Task: estimate the r2SCAN meta-GGA result for an O atom (bonded to 2 Ga; 2.65 Å from the defect) at interstitial H (charge -1; as H on metal; nearest metals Ga at 1.6 Å, In at 2.0 Å, Zn at 3.0 Å, Ga at 3.1 Å and In at 3.5 Å) in amorphous indium gallium zinc oxide with an atomic ratio of In:Ga:Zn = 2:3:1 (remark: not checked against measurements; a learned potential made the glass; usually not the lowest form at this charge; includes a lasting rearrangement of the glass; without the cell's charged background, about 0.2 eV higher per unit of positive charge; with the core hole its sign may differ).
Answer: initial-state O 1s core-level shift (CLS) from the mean O binding energy in the defect-free film -0.68 eV and O 1s BE shift (initial state only, same atom, defective minus pristine) -0.05 eV

Task: estimate the r2SCAN meta-GGA result for an O atom (bonded to 1 Ga and 2 Zn; 2.87 Å from the defect) at an O vacancy holding one H (charge +1; as H on metal; the missing O was bonded to 1 In, 1 Ga and 1 Zn; nearest metals Zn at 2.0 Å, Ga at 2.0 Å, In at 2.9 Å, Ga at 3.1 Å and Ga at 3.2 Å) in amorphous indium gallium zinc oxide with an atomic ratio of In:Ga:Zn = 1:2:1 (remark: not checked against measurements; a learned potential made the glass; without the cell's charged background, about 0.2 eV higher per unit of positive charge; with the core hole its sign may differ).
Answer: initial-state O 1s core-level shift (CLS) from the mean O binding energy in the defect-free film -0.01 eV and O 1s BE shift (initial state only, same atom, defective minus pristine) 0.35 eV

Task: estimate the r2SCAN meta-GGA result for an O atom (bonded to 2 In and 2 Zn; 3.23 Å from the defect) at an O vacancy (charge 0; the missing O was bonded to 2 In and 2 Zn; nearest metals In at 1.5 Å, Zn at 1.8 Å, Zn at 2.2 Å, Ga at 3.0 Å and In at 3.1 Å) in amorphous indium gallium zinc oxide with an atomic ratio of In:Ga:Zn = 1:1:4 (remark: not checked against measurements; a learned potential made the glass; with the core hole its sign may differ).
Answer: initial-state O 1s core-level shift (CLS) from the mean O binding energy in the defect-free film 0.26 eV and O 1s BE shift (initial state only, same atom, defective minus pristine) 0.14 eV

Task: estimate the r2SCAN meta-GGA result for an O atom (bonded to 4 In; 2.79 Å from the defect) at interstitial H (charge +1; as a hydroxyl; nearest metals In at 2.4 Å, In at 2.4 Å, In at 2.8 Å, In at 2.9 Å and In at 2.9 Å) in a-InGaO (In:Ga = 3:1) (remark: not checked against measurements; a learned potential made the glass; without the cell's charged background, about 0.2 eV higher per unit of positive charge; with the core hole its sign may differ).
Answer: initial-state O 1s core-level shift (CLS) from the mean O binding energy in the defect-free film 0.49 eV and O 1s BE shift (initial state only, same atom, defective minus pristine) 0.03 eV

Q: What does r2SCAN meta-GGA give for an O atom (bonded to 4 In; 2.31 Å from the defect) at interstitial H (charge +1; as a hydroxyl; nearest metals In at 2.4 Å, In at 2.4 Å, In at 2.5 Å, In at 2.7 Å and In at 3.5 Å) in a-In<sub>2</sub>O<sub>3</sub> (remark: not checked against measurements; a learned potential made the glass; the structure isn't a minimum in HSE06; without the cell's charged background, about 0.2 eV higher per unit of positive charge; with the core hole its sign may differ)?
A: The initial-state O 1s core-level shift (CLS) from the mean O binding energy in the defect-free film is -0.11 eV and the O 1s BE shift (initial state only, same atom, defective minus pristine) is -0.11 eV.

Task: estimate the r2SCAN meta-GGA result for an O atom (bonded to 2 In and 1 Ga; to 3 In without the defect; 2.44 Å from the defect) at interstitial H (charge -1; as H on metal; nearest metals In at 1.8 Å, In at 1.9 Å, Zn at 3.0 Å, In at 3.2 Å and Ga at 3.2 Å) in amorphous indium gallium zinc oxide with an atomic ratio of In:Ga:Zn = 3:2:1 (remark: not checked against measurements; a learned potential made the glass; usually not the lowest form at this charge; includes a lasting rearrangement of the glass; without the cell's charged background, about 0.2 eV higher per unit of positive charge; with the core hole its sign may differ).
Answer: initial-state O 1s core-level shift (CLS) from the mean O binding energy in the defect-free film -0.37 eV and O 1s BE shift (initial state only, same atom, defective minus pristine) -0.31 eV

Q: What does r2SCAN meta-GGA give for an O atom (bonded to 4 In; 3.70 Å from the defect) at an O vacancy holding one H (charge +1; as H on metal; the missing O was bonded to 3 In and 1 Zn; nearest metals In at 2.3 Å, In at 2.4 Å, In at 2.4 Å, Zn at 2.7 Å and In at 2.9 Å) in a-InZnO (In:Zn = 2:1) (remark: not checked against measurements; a learned potential made the glass; the structure isn't a minimum in HSE06; includes a lasting rearrangement of the glass; without the cell's charged background, about 0.2 eV higher per unit of positive charge; with the core hole its sign may differ)?
A: The initial-state O 1s core-level shift (CLS) from the mean O binding energy in the defect-free film is 0.30 eV and the O 1s BE shift (initial state only, same atom, defective minus pristine) is -0.18 eV.

Q: What does r2SCAN meta-GGA give for an O atom (bonded to 3 In; 3.03 Å from the defect) at an O vacancy holding one H (charge +1; as H on metal; the missing O was bonded to 4 In; nearest metals In at 2.0 Å, In at 2.5 Å, In at 2.6 Å, In at 3.4 Å and In at 4.2 Å) in amorphous In-Ga-Zn oxide (In:Ga:Zn = 10:1:1) (remark: not checked against measurements; a learned potential made the glass; without the cell's charged background, about 0.2 eV higher per unit of positive charge; with the core hole its sign may differ)?
A: The initial-state O 1s core-level shift (CLS) from the mean O binding energy in the defect-free film is -0.07 eV and the O 1s BE shift (initial state only, same atom, defective minus pristine) is -0.17 eV.

Task: estimate the r2SCAN meta-GGA result for an O atom (bonded to 3 In; 3.69 Å from the defect) at interstitial H (charge +1; as a hydroxyl; nearest metals Zn at 2.5 Å, In at 2.7 Å, Zn at 3.0 Å, Zn at 3.1 Å and Ga at 3.4 Å) in low-density a-InGaZnO<sub>4</sub> model with ρ = 5.24 g·cm⁻³ (remark: not checked against measurements; a learned potential made the glass; includes a lasting rearrangement of the glass; without the cell's charged background, about 0.2 eV higher per unit of positive charge; with the core hole its sign may differ).
Answer: initial-state O 1s core-level shift (CLS) from the mean O binding energy in the defect-free film -0.07 eV and O 1s BE shift (initial state only, same atom, defective minus pristine) 0.00 eV

Q: What does r2SCAN meta-GGA give for an O atom (bonded to 3 Ga; 2.38 Å from the defect) at an O vacancy with one H 3.2 Å away (charge -1; as H on metal; the missing O was bonded to 1 In and 2 Ga; the metals nearest to the vacant site are In at 1.7 Å, Ga at 1.7 Å, Ga at 2.2 Å, Ga at 2.6 Å and Ga at 3.5 Å) in a-InGaO (In:Ga = 1:1) (remark: not checked against measurements; a learned potential made the glass; metals trap two of the electrons, and in HSE06 such forms are almost never as stable as charge +1; includes a lasting rearrangement of the glass; without the cell's charged background, about 0.2 eV higher per unit of positive charge; with the core hole its sign may differ)?
A: The initial-state O 1s core-level shift (CLS) from the mean O binding energy in the defect-free film is 0.07 eV and the O 1s BE shift (initial state only, same atom, defective minus pristine) is 0.32 eV.

Task: estimate the r2SCAN meta-GGA result for an O atom (bonded to 1 In and 2 Ga; 3.26 Å from the defect) at interstitial H (charge -1; as a hydroxyl; nearest metals Ga at 2.5 Å, Ga at 2.6 Å, In at 2.9 Å, In at 3.1 Å and Ga at 3.3 Å) in amorphous In-Ga oxide (In:Ga = 1:2) (remark: not checked against measurements; a learned potential made the glass; it may ionize in a larger cell; metals trap two of the electrons, and in HSE06 such forms are almost never as stable as charge +1; without the cell's charged background, about 0.2 eV higher per unit of positive charge; with the core hole its sign may differ).
Answer: initial-state O 1s core-level shift (CLS) from the mean O binding energy in the defect-free film -0.42 eV and O 1s BE shift (initial state only, same atom, defective minus pristine) -0.16 eV

Q: What does r2SCAN meta-GGA give for an O atom (bonded to 2 In and 1 Zn; 3.26 Å from the defect) at an O vacancy (charge 0; the missing O was bonded to 3 In; nearest metals In at 1.9 Å, In at 2.0 Å, In at 2.6 Å, Ga at 2.7 Å and Ga at 3.2 Å) in amorphous In-Ga-Zn oxide (In:Ga:Zn = 2:1:3) (remark: not checked against measurements; a learned potential made the glass; with the core hole its sign may differ)?
A: The initial-state O 1s core-level shift (CLS) from the mean O binding energy in the defect-free film is -0.12 eV and the O 1s BE shift (initial state only, same atom, defective minus pristine) is 0.10 eV.

Task: estimate the r2SCAN meta-GGA result for an O atom (bonded to 4 Ga; 2.34 Å from the defect) at an O vacancy (charge 0; the missing O was bonded to 3 Ga; nearest metals Ga at 1.4 Å, Ga at 1.7 Å, Ga at 2.5 Å, Ga at 3.3 Å and Ga at 3.4 Å) in a-Ga<sub>2</sub>O<sub>3</sub> (remark: not checked against measurements; a learned potential made the glass; with the core hole its sign may differ).
Answer: initial-state O 1s core-level shift (CLS) from the mean O binding energy in the defect-free film 0.38 eV and O 1s BE shift (initial state only, same atom, defective minus pristine) 0.17 eV

Task: estimate the r2SCAN meta-GGA result for an O atom (bonded to 2 In and 2 Zn; 2.73 Å from the defect) at an O vacancy (charge 0; the missing O was bonded to 1 In and 3 Zn; nearest metals Zn at 1.5 Å, Zn at 1.7 Å, Zn at 1.8 Å, In at 2.8 Å and In at 2.9 Å) in a-InZnO (In:Zn = 1:2) (remark: not checked against measurements; a learned potential made the glass; with the core hole its sign may differ).
Answer: initial-state O 1s core-level shift (CLS) from the mean O binding energy in the defect-free film 0.35 eV and O 1s BE shift (initial state only, same atom, defective minus pristine) 0.07 eV

Task: estimate the r2SCAN meta-GGA result for an O atom (bonded to 1 Ga and 3 Zn; 2.76 Å from the defect) at an O vacancy with one H 3.9 Å away (charge -1; as H on metal; the missing O was bonded to 1 Ga and 3 Zn; the metals nearest to the vacant site are Zn at 1.5 Å, Zn at 1.6 Å, Zn at 1.8 Å, Zn at 2.0 Å and Zn at 3.3 Å) in a-GaZnO (Ga:Zn = 1:2) (remark: not checked against measurements; a learned potential made the glass; metals trap two of the electrons, and in HSE06 such forms are almost never as stable as charge +1; without the cell's charged background, about 0.2 eV higher per unit of positive charge; with the core hole its sign may differ).
Answer: initial-state O 1s core-level shift (CLS) from the mean O binding energy in the defect-free film 0.52 eV and O 1s BE shift (initial state only, same atom, defective minus pristine) 0.34 eV

Task: estimate the r2SCAN meta-GGA result for an O atom (bonded to 1 In and 2 Ga; 2.69 Å from the defect) at an O vacancy holding one H (charge +1; as H on metal; the missing O was bonded to 3 Ga; nearest metals Ga at 1.9 Å, Ga at 2.2 Å, Ga at 2.5 Å, Ga at 3.4 Å and Ga at 3.4 Å) in a-InGaO (In:Ga = 1:5) (remark: not checked against measurements; a learned potential made the glass; includes a lasting rearrangement of the glass; without the cell's charged background, about 0.2 eV higher per unit of positive charge; with the core hole its sign may differ).
Answer: initial-state O 1s core-level shift (CLS) from the mean O binding energy in the defect-free film -0.19 eV and O 1s BE shift (initial state only, same atom, defective minus pristine) 0.40 eV